At the DFT (r2SCAN) level, In2GaTe3 [P-3m1, no. 164] (-1% biaxial strain in the (0001) plane) shows an average in-plane normal stress (+ tensile, − compressive) of -0.711 GPa. At the DFT (PBEsol) level, Ba3Lu4O9 [R32, no. 155] (-2% biaxial strain in the (0001) plane) shows an average in-plane normal stress (+ tensile, − compressive) of -5.455 GPa. At the DFT (r2SCAN) level, CaBi2HfO6 [R3, no. 146] (-3.6% biaxial strain in the (0001) plane) shows an average in-plane normal stress (+ tensile, − compressive) of -8.534 GPa. At the DFT (r2SCAN) level, Hf4SnPbAs6 [I-42m, no. 121] (+1.6% biaxial strain in the (100) plane, other dimensions held) shows an average in-plane normal stress (+ tensile, − compressive) of 3.951 GPa. At the hybrid DFT (HSE06) level, Ag3As11 [Cm, no. 8] (-2% biaxial strain in the (001) plane) (remark: doubtful: a label or description may not fit the structure that was computed) shows an average in-plane normal stress (+ tensile, − compressive) of -1.460 GPa. According to DFT (PBEsol), Sr2TaNO3 [Cmcm, no. 63] (-3.6% biaxial strain in the (010) plane, other dimensions held) has an average in-plane normal stress (+ tensile, − compressive) of -14.39 GPa. At the r2SCAN+rVV10 level, lead(II) oxide (PbO) [Pnma, no. 62] (-3% biaxial strain in the (100) plane, other dimensions held) (remark: doubtful) shows an average in-plane normal stress (+ tensile, − compressive) of -3.136 GPa. At the DFT (r2SCAN) level, Y3Rh2Ag [P4/mmm] (-1.5% biaxial strain in the (001) plane) shows an average in-plane normal stress (+ tensile, − compressive) of -2.300 GPa. According to PET-OMat-S (machine-learned potential), BaCu2GeS3Se [P1, no. 1] (+1% biaxial strain in the (100) plane) (remark: doubtful: this method may have relaxed the cell to another structure than the given one) has an average in-plane normal stress (+ tensile, − compressive) of 0.436 GPa. According to MS0, AuInTe2 [P1] (-1.6% biaxial strain in the (001) plane) has an average in-plane normal stress (+ tensile, − compressive) of -0.478 GPa. According to r2SCAN+SOC, Ba2Zn4Bi3P [C222, no. 21] (+1.5% biaxial strain in the (001) plane) has an average in-plane normal stress (+ tensile, − compressive) of 1.243 GPa. According to DFT (PBEsol), In4N2PSb [P3m1, no. 156] (-2% biaxial strain in the (0001) plane) has an average in-plane normal stress (+ tensile, − compressive) of -2.276 GPa.